First-principles data

According to HSE, the Ir(Si) defect in quartz (silicon dioxide) in P3_221 (q = -2, S = 1/2, approximately C1 symmetry) has a total spin population on the Ir atoms of 0.80 electrons, a total spin population on the O atoms of 0.20 electrons and a total spin population on the Si atoms of 0.00 electrons.

According to PBEsol on r2SCAN geometries, interstitial O (1.4 Å outside the electrode's outer plane that the polarization points towards; nearest its centre are O at 0.0 Å, Ti at 2.2 Å and Ti at 2.2 Å) in a stack of TiN(111)–Hf0.5Zr0.5O2–TiN(111) sandwich structure with Hf0.5Zr0.5O2 in the orthorhombic phase (remark: atoms' shifts narrowly missed their lab check; one small model of the interface; the stack's own moments are left out) has a defect-induced initial-state ΔEB(O 1s) for one atom at a distance of 3.5 Å from the defect center of -0.01 eV.

According to HSE06 ΔSCF on r2SCAN geometries, a nearest-neighbor Al(Si)–Cl(C) pair in 4H-carborundum in P6_3mc (4H polytype, charge -2, on the C site with 4 Si at 1.88 to 1.90 Å and the Si site with 4 C at 1.88 to 1.89 Å, atom: Al with 3 C at 1.92 to 1.93 Å and 1 Cl at 2.23 Å, part of the defect) (remark: such values missed their lab check, which had only other elements) has an Al 2p core-level binding energy shift relative to substitutional Al on the Si site in charge state -1 of 0.72 eV.

At the harmonic transition-state theory on r2SCAN+rVV10//rev-vdW-DF2 level, the reaction Ti(CH3)Cp2* → TiCp2* + CH3* on Si/Ti-terminated C54-TiSi2(131) (axes a < b < c) (remark: the same calculation in rev-vdW-DF2 missed its lab check on barriers; an adsorbate's ring lies on the surface, and has nearly left its metal) shows a 200 °C forward rate constant, log10(k/s⁻¹) of 6.9, a 300 °C forward rate constant, log10(k/s⁻¹) of 8.0, a 400 °C forward rate constant, log10(k/s⁻¹) of 8.8 and a log₁₀(k_−1/s⁻¹), reverse step, per site with θ = 1 for each reacting adsorbate, T = 300 °C of 1.6.

According to HSE06 at r2SCAN's lattice, a nearest-neighbor C(P)–P(In) pair in zincblende indium(III) phosphide (C3v-symmetric defect, net charge +1) (remark: further local modes may be missing) has a length of the C–P bond at the defect center in a supercell of 64 lattice sites with single-k-point sampling of 1.799 angstrom.

At the B3LYP-D4/C-PCM level, the second transition state in the aqueous cleavage of the Si-O bond of Si(CH3)2(OH)-OSi(OH)3 (a cluster model of a low-k organosilicate) by OH⁻ with N(CH3)4⁺ (3 further explicit waters, etchant at 1 mol/L, its parts already together, associative path; at this point: Si-O breaks) shows a Si-O bond distance (bond to the leaving group) of 2.382 angstrom and an imaginary frequency magnitude of 114 1/cm.

According to r2SCAN on HSE06 geometries, the Pd(Ga) defect in wurtzite gallium(III) nitride in P6_3mc (charge +1, spin 1, about C3v symmetry, nucleus: N with 3 Ga at 1.94 to 1.98 Å and 1 Pd at 2.06 Å, 2.06 Å from the atom with the most spin, mean of 3 alike) has a quadrupolar coupling constant CQ for nitrogen-14 of 1.60 MHz and an integrated spin magnetization in the atom's Voronoi volume of 0.314 electrons.

At the r2SCAN+rVV10//rev-vdW-DF2 level, Si2Cl6* → 2 SiCl3* over Si-terminated tetragonal MoSi2(112) bearing 4.8 I atoms/nm² (in-plane cell area 1.24 nm²) (remark: the same calculation in rev-vdW-DF2 missed its lab check on clean surfaces' barriers; the barrier may be too high, as the path starts above the reactants' lowest state; the surface itself rearranges; the layer rearranges into a higher form than its reference, and a lower one may exist; the clean surface's value is doubtful) shows a change in apparent activation energy relative to the clean surface, both measured from the gas phase of 2.36 eV.

According to r²SCAN, Au diffusion via vacancies in molybdenum monocarbide in P-6m2 (on the C sublattice, in a pair with one C vacancy) (remark: not checked against measurements; an upper bound; activation energies built on it missed their lab check) has an Em in the (001) plane of 3.26 eV, an upper bound on the barrier to 3D long-range migration, Em of 4.30 eV and a maximum saddle-point energy of the dopant-moving jumps, with the lowest dopant–vacancy pair as zero of 1.90 eV.

At the GGA-PBEsol level, the band of the bend of NH bonded to two Si (the highest in wavenumber of 4 such; one mode per cell) at the reacting site after the step N-H* + SiCl4 → N-SiCl3* + HCl on β-Si3N4(0001) with NH2 and NH coverages of 6.0 and 6.0 nm⁻² (in-plane cell area of 1.5 nm²) (remark: not checked against measurements; the product may have lower forms; rough, from few k-points) shows an infrared band strength per cell, summed over the two in-plane axes of 53 km/mol.

According to optB86b-vdW, a 5-layer stack of H-MoTe2 in AbA BcB AbA CaC AbA stacking (atomic planes listed from the bottom, A/B/C for anions and a/b/c for cations) (remark: not checked against measurements) has a lattice const. (fixed to the 1L value) of 3.518 angstrom, an electrostatic potential offset between vacuum plateaus (top minus bottom) of 0.5 mV and a 2D electric polarization along the upward surface normal of 0.004 pC/m.

According to LAK on r2SCAN geometries, an O atom (neighbours Zn at 1.89 Å (which has 3 O), Zn at 1.95 Å (5 O), Zn at 1.98 Å (5 O); 3.06 Å from the defect) at interstitial H (charge -1; as H on metal; nearest metals Zn at 1.6 Å, Zn at 1.6 Å, Ga at 3.0 Å, Zn at 3.5 Å and Zn at 3.6 Å) in amorphous gallium-zinc oxide (1:2 Ga:Zn) (remark: such values missed their lab check; a learned potential made the glass; usually not the lowest form at this charge; includes a lasting rearrangement of the glass) has an oxygen-17 quadrupolar coupling C_Q of 2.71 MHz and an EFG asymmetry parameter η of 0.52.

According to rev-vdW-DF2, MoO2Cl2 on the Si-terminated (110) surface of Mo3Si precovered with 7.4 Cl/nm² (in-plane cell area 1.35 nm²) (remark: the layer rearranges into a higher form than its reference, and a lower one may exist) has a longest Mo-Cl bond length in the adsorbate of 2.56 angstrom and a longest Mo-O bond length in the adsorbate of 2.08 angstrom.

At the r²SCAN level, a Zn atom (bonded to 4 O; 3.27 Å from the defect) at an O vacancy (charge 0; the missing O was bonded to 1 In and 2 Ga; nearest metals Ga at 1.5 Å, Ga at 1.6 Å, In at 2.3 Å, Zn at 2.9 Å and Zn at 2.9 Å) in non-crystalline In–Ga–Zn oxide with [In]:[Ga]:[Zn] = 1:2:1 (remark: not checked against measurements; a learned potential made the glass; with the core hole its sign may differ) shows an initial-state Zn 1s core-level binding energy shift relative to the Zn average in the defect-free film of 0.20 eV and a Zn 1s binding energy shift in the initial-state approximation, relative to the same atom without the defect of -0.02 eV.

At the GGA-PBEsol level, a 4-atom Fe cluster on bare RuO2(110) (lowest flat-lying form) (remark: the slab's magnetism may be an artefact) shows a closest Fe···Fe contact within the cluster of 2.22 angstrom, a shortest distance to a surface O atom of 1.85 angstrom, a net Bader charge of the cluster of 2.50 e, a sum of the Hirshfeld spin moments of the cluster atoms of 11.8 μ_B and an E_adh (vs. isolated cluster at its as-adsorbed geometry, positive if bound) of 10.60 eV.

At the r2SCAN+rVV10//rev-vdW-DF2 level, the surface reaction CHCCH2O_ads → CHCCHO_ads + H_ads on single-crystal Co(0001) (remark: the same calculation in rev-vdW-DF2 missed its lab check) shows a transition-state energy relative to the adsorbed reactant of 0.99 eV.

At the HSE06 on r2SCAN geometries level, an O atom (bonded to 4 In; 3.66 Å from the defect) at interstitial H (charge -1; as H on metal; nearest metals In at 1.8 Å, In at 2.2 Å, In at 2.8 Å, In at 3.0 Å and In at 3.3 Å) in amorphous indium-zinc oxide (5:1 In:Zn) (remark: such values missed their lab check; a learned potential made the glass; the structure isn't a minimum in HSE06; usually not the lowest form at this charge) shows an oxygen-17 quadrupolar coupling C_Q of 3.63 MHz.

According to LAK on r2SCAN geometries, an O atom (of a hydroxyl; neighbours Ga at 1.89 Å (which has 4 O), Ga at 2.14 Å (5 O); H at 0.979 Å; 0.98 Å from the defect) at interstitial H (charge +1; as a hydroxyl; nearest metals Ga at 2.3 Å, Ga at 2.6 Å, Ga at 2.7 Å, Ga at 3.1 Å and Ga at 3.3 Å) in amorphous gallium-zinc oxide (2:1 Ga:Zn) (remark: such values missed their lab check; a learned potential made the glass; includes a lasting rearrangement of the glass; the sign means little, as η is near 1) has an oxygen-17 quadrupolar coupling C_Q of 6.15 MHz and an EFG asymmetry parameter η of 0.96.

At the HSE06 on r2SCAN geometries level, an O atom (bonded to 2 In, 1 Ga and 1 Zn; 3.40 Å from the defect) at an O vacancy holding two H (charge 0; as two H on metals; the missing O was bonded to 2 In and 2 Ga; nearest metals Ga at 1.6 Å, Ga at 1.9 Å, In at 2.9 Å, In at 3.4 Å and In at 3.5 Å) in non-crystalline In–Ga–Zn oxide with [In]:[Ga]:[Zn] = 3:2:1 (remark: such values missed their lab check; a learned potential made the glass; includes a lasting rearrangement of the glass) shows an oxygen-17 quadrupolar coupling C_Q of 2.11 MHz.

According to r2SCAN+rVV10, a C atom (in C4H13N2Si; bonded to 3 H and N; one of 4 alike) of the adsorbed product of the step SiH(NMe2)3 → SiH(NMe2)2* + NMe2* on bare (10-10) facet of hexagonal wurtzite ZnO (adsorbate coverage of 0.75 per nm²) (remark: the product may have lower forms) has a length of the shortest carbon–hydrogen bond of 1.09 angstrom, a max. C-H bond distance of 1.10 angstrom, a carbon–nitrogen bond length of 1.46 angstrom and a height above the topmost non-hydrogen atom of the adsorbate-free surface of 3.7 angstrom.

At the r2SCAN+rVV10 level, the etch step *Zr + *OH + HF(g) + HF(g) → *Zr-F + HF(g) + H2O(g) (HF turning OH into H2O, with a second HF as the proton's relay) on hydroxylated monoclinic ZrO2(-111) carrying 2.3 on-top (terminal) OH, 2.3 bridging OH and 2.3 H2O per square nanometre (simulation cell of 1.33 nm²) (remark: the saddle covers only a later part of the step; charges from the smooth valence density) shows a Bader charge of the reacting Zr atom at the transition state of 2.68 e and a Bader charge of the reacting O atom at the transition state of -1.34 e.

At the r2SCAN ΔSCF on r2SCAN+rVV10 geometries level, a surface Cu atom (bonded to 9 Cu, and to W of the adsorbate; 0.1 Å below the adsorbate-free surface's top heavy atom; one of 2 alike) beside the adsorbed product of the step W(CO)5* → W(CO)4* + CO* (earlier: W(CO)6 dissociates at its bond to CO) on Cu(111) (clean surface) (adsorbate coverage of 1.14 per nm²) (remark: its lab check passed, but had no case like this; the product may have lower forms) shows a Cu 2p3/2 core-level binding energy relative to EF (calibrated against one experimental peak) of 932.71 eV, a ΔBE(Cu 2p3/2) vs. the substrate peak of -0.09 eV, a Cu 2p3/2 initial-state shift vs. the substrate line of -0.12 eV and a final-state (screening) contribution to the Cu 2p3/2 binding energy shift from the substrate line of 0.03 eV.

According to HSE06 on r2SCAN geometries, an In atom (bonded to 5 O; 2.68 Å from the defect) at interstitial H (charge +1; as a hydroxyl; nearest metals Zn at 2.4 Å, In at 2.7 Å, In at 2.8 Å, Zn at 2.9 Å and Ga at 3.2 Å) in amorphous In-Ga-Zn oxide (In:Ga:Zn = 1:4:1) (remark: such values missed their lab check, which had only other elements; a learned potential made the glass) has a QCC C_Q for In-115 of 293 MHz.

At the r²SCAN level, the B(i) defect in zirconium in P6_3/mmc (most favorable position, B 6-fold coordinated by Zr) shows a d_min(B-Zr) of 2.33 angstrom and a B offset from the nearest ideal Zr position of 2.27 angstrom.

According to r2SCAN+rVV10, Pt/Ir(100) (single adatom) (remark: this method missed its lab check on metal adatoms) has an adsorption energy relative to the free atom (negative = bound) of -6.193 eV.

At the r²SCAN level, an O interstitial defect near the Al2O3–Al0.25Ga0.75N(0001) interface (0.5 Å into the Al0.25Ga0.75N from interface 1, the Ga face, (0001), of Al0.25Ga0.75N against Al2O3, bonded to 1 Al + 3 Ga at charge +2, bonded to 1 Al + 2 Ga at charge -2) (remark: one site in one model; a metastable level in HSE06; includes a wider rearrangement of the stack; its depth differs with its charge; the same calculation in HSE06 missed its lab check) shows a (0/-1) charge transition level above the VBM of Al0.25Ga0.75N of 2.45 eV.

At the PBEsol on r2SCAN geometries level, the Re(Ti) defect in titanium trialuminide in I4/mmm (element-rich limits at μi = μi(pure element) or where a vacancy formation energy reaches zero, other compounds neglected) (remark: not checked against measurements) shows a dissolution energy of Re from bulk Re (Ti-rich) of 0.60 eV and a dissolution energy of Re from bulk Re (Al-rich) of -1.01 eV.

At the binary-encounter-Bethe (BEB) theory on G0W0 levels//ωB97X-D3(BJ) level, gaseous MoO2(OiPr) (name: isopropoxodioxomolybdenum) (remark: not checked against measurements) shows a total cross section for ionization by electron impact at 10 eV of 0.0787 Å², a total cross section for ionization by electron impact at 12 eV of 0.376 Å², a total cross section for ionization by electron impact at 15 eV of 1.86 Å², a total cross section for ionization by electron impact at 20 eV of 5.61 Å², a total cross section for ionization by electron impact at 30 eV of 11.2 Å² and a total cross section for ionization by electron impact at 50 eV of 16.1 Å².

At the r2SCAN + Kubo-Greenwood on PBEsol geometries level, randomly placed Ta atoms on Rh sites in Rh in Fm-3m (12.0 per 100 lattice sites, atoms at rest, averaged over directions) shows a residual electrical resistivity of 35.3 μΩ·cm and a concentration-normalised residual resistivity of the defects of 2.9 μΩ cm per % of sites.

According to PBEsol on r2SCAN+rVV10 geometries, a wurtzite-type Al0.67Sc0.33N(0001) capacitor with Ti-terminated TiN(111) electrodes at zero bias (8 cation planes thick, ordered alloy with zigzag chains of the rarer cation, rock-salt TiN strained to fit the film, single domain, with Ga in place of all the outermost cations at its top interface, polarized away from the top interface) (remark: not checked against measurements; the electrode is strained by up to 5.6%; an interface reacted; carriers spilled into the film in r2SCAN+rVV10, so barriers and fields reflect a pinned band edge, not the interface) has an internal electric field along the film normal (positive along the polarization) of 13.5 MV/cm.

At the r2SCAN+rVV10//rev-vdW-DF2 level, the reaction iPr-amd* → CH3CH(CH3)NCCH3* + CH3CH(CH3)N* on Al-terminated NiAl(100) (iPr-amd: N,N'-diisopropylacetamidinate) (remark: not checked against measurements) shows a ΔE_rxn (species adsorbed separately) of -0.46 eV.

According to HSE, an O vacancy plus F close to the interface between orthorhombic-phase Hf0.5Zr0.5O2(100) and amorphous Al2O3 (within non-crystalline Al2O3, 0.7 Å from interface no. 1) (remark: one site in one model; a lower structure may be missing; not checked against measurements) has a binding energy (positive if bound) relative to interstitial F 4.5 Å into the amorphous Al2O3 (Fermi level at the VBM of orthorhombic Hf0.5Zr0.5O2) of 2.65 eV and a binding energy (positive if bound) relative to interstitial F 4.5 Å into the amorphous Al2O3 (Fermi level at mid-gap of orthorhombic Hf0.5Zr0.5O2) of 2.65 eV.